Calculated properties

zinc blende SiC, C–B defect pair (C_Si–B_Si), 3C polytype, charge 0, Cs symmetry, local vibrational mode: the 2nd highest of 6, mostly of atoms other than the defect's C and B, in a phonon gap / r2SCAN meta-GGA (remark: its lab check passed, but had no case like this) / ω_harm 706 cm^-1 / harmonic wavenumber ν̃ after ¹¹B → ¹⁰B isotope substitution of the defect boron atom 708 cm^-1 / harmonic vibrational frequency with carbon-13 substituted for carbon-12 at a neighbouring site 1.65 Å from the defect's boron atom 692 cm^-1
α-cristobalite SiO2(101) with 4.9 single silanols per nm², gain peak (mostly the bend of OH bonded to Hf and Si) in the infrared difference spectrum (after less before, reacting groups only, field normal to the surface, 20 cm-1 line width) of the step O-HfI3* + H2O → O-HfI2(OH)* + HI (earlier: HfI4 binds at O-H and loses I as HI), 1.6 nm² cell / r2SCAN+rVV10 (remark: such values missed their lab check in r2SCAN+rVV10; the product may have lower forms) / harmonic vibrational wavenumber ν̃ 1172 cm^-1
otherwise H-passivated (110) surface of Si, band of the Si-Cl stretch of Cl bonded to Si (one mode per cell) at the reacting site after the step SnCl4(g) → SnCl3* + Cl* (at two bonded surface atoms (bare Si and bare Si)), slab model with a cell area of 1.3 nm² / r2SCAN+rVV10 (remark: the product may have lower forms) / harmonic vibrational wavenumber ν̃ 524 cm^-1 / harmonic frequency of the deuterated isotopologue (D replacing H) 524 cm^-1
hydroxylated (0001) surface of hexagonal La₂O₃ with 10.0 OH groups per square nanometer, band of the La-O stretch of OH bonded to two La and Mo (mixed with the antisymmetric La-O stretch of O bonded to three La and Mo; one mode per cell) at the reacting site after the step O-H* + MoO2Cl2 → O-MoO2Cl* + HCl, slab model with a cell area of 1.2 nm² / GGA-PBEsol (remark: such values missed their lab check in r2SCAN+rVV10; one of several forms of this termination; the product may have lower forms) / harmonic vibrational wavenumber ν̃ 384 cm^-1
AlN(10-10), with one OH on each top Al and one H on each top N, band of the bend of NH bonded to three Al (the lower in wavenumber of 2 such; one mode per cell) at the reacting site before the step O-H* + HfCl4 → O-HfCl3* + HCl, 0.9 nm² cell / r2SCAN+rVV10 / harmonic vibrational wavenumber ν̃ 945 cm^-1
OH-covered monoclinic HfO₂(1̄11) (2.3 terminal OH nm⁻², 2.3 bridging OH nm⁻²), band of the bend of OH bonded to two Hf (the 2nd highest in wavenumber of 5 such; one mode per cell) at the reacting site before the step O-H* + RuCp2 → O-Ru(C5H5)* + CpH, slab model with a cell area of 1.3 nm² / rev-vdW-DF2 (remark: such values missed their lab check in r2SCAN+rVV10) / harmonic vibrational wavenumber ν̃ 955 cm^-1
bare p(2x2) Ge(100) slab with buckled Ge–Ge dimers, band of the rock of CH3 bonded to N (the 3rd highest in wavenumber of 4 such; one mode per cell) at the reacting site after the step SiMe3(NMe2) → SiMe3* + NMe2*, slab model with a cell area of 1.3 nm² / r2SCAN+rVV10 (remark: the product may have lower forms) / harmonic vibrational wavenumber ν̃ 1105 cm^-1 / harmonic frequency of the deuterated isotopologue (D replacing H) 845 cm^-1
pristine (0001) facet of alpha-Al₂O₃, band of the antisymmetric Al-O stretch of O bonded to three Al and Mo (2 modes per cell) at the reacting site after the step MoCl5 → MoCl4* + Cl*, slab model with a cell area of 1.4 nm² / r2SCAN+rVV10 (remark: such values missed their lab check in r2SCAN+rVV10; the product may have lower forms; less sure, as it couples to atoms that were held) / mean harmonic wavenumber weighted by IR intensity 715 cm^-1
clean Mo(110) surface, band of the symmetric C-H stretch of CH2 bonded to C and three Mo (one mode per cell) at the reacting site before the step Et* + H* → C2H6 (earlier: C2H6 dissociates at a bond to H), slab model with a cell area of 1.1 nm² / rev-vdW-DF2 (remark: such values missed their lab check in r2SCAN+rVV10) / harmonic vibrational wavenumber ν̃ 2585 cm^-1
β-Si₃N₄(0001) with surface densities of 6.0 nm⁻² for NH₂ and 6.0 nm⁻² for NH, band of the bend of CH bonded to two C and Ru (mixed with the C-C stretch of CH bonded to two C and Ru; the 2nd highest in wavenumber of 4 such; one mode per cell) at the reacting site after the step N-H* + Ru(EtCp)(dmpd) → N-Ru(EtCp)* + Hdmpd (dmpd = 2,4-dimethylpentadienyl), slab model with a cell area of 1.5 nm² / rev-vdW-DF2 (remark: such values missed their lab check in r2SCAN+rVV10; the product may have lower forms) / harmonic vibrational wavenumber ν̃ 1206 cm^-1
romarchite (SnO), H–H defect pair (Hᵢ–Hᵢ), charge +2, C1 symmetry, local vibrational mode: the 3rd highest of 6, a bend or wag of H across its bond to O / PBEsol at r2SCAN's lattice (remark: the structure may be metastable in r2SCAN) / ω_harm 986 cm^-1
ordered Hf₀.₅Zr₀.₅O₂ [No. 7], O–O defect pair (Oᵢ–Oᵢ), polar orthorhombic phase, Hf and Zr in alternate (001) planes, charge 0, at a 3-fold site of O, C1 symmetry, local vibrational mode: the highest of 2, mainly a stretch of O-O / HSE06 at r2SCAN's lattice (remark: its lab check passed, but had no case like this; the structure may be metastable in r2SCAN) / ω_harm 1048 cm^-1